First-principles data

Calculations on a (11-20)-oriented Al2CS surface (space group R3m, no. 160) (8.5 Å film) with GGA-PBEsol yield a work function of 4.02 eV.